First-principles data

* GaN(0001), with three F for every four top Ga atoms, etch step *GaF2 + *N + HF(g) + HF(g) → *GaF2-F + *N-H + HF(g) (HF splitting its H-F bond over GaF2 and N, with a second HF as the proton's relay), in-plane supercell area: 1.05 nm2: RPBE//r2SCAN+rVV10 (remark: not checked against measurements; a barrierless path may exist; a higher saddle may lie on the way; the polar slab has an unscreened field; the saddle covers only a later part of the step) ΔE‡ relative to the adsorbed state 1.87 eV, relative energy of the transition state, with the separated reactants as zero 0.78 eV